PbCd2ZnSe4 (P1, no. 1), P1 order with 58% unlike pairs
functional: DFT-LDA
remark: doubtful: it includes the strain energy of another functional's geometry
relative energy vs. the Cm ordering with 46% heteroatomic pairs: -20.01 meV per atom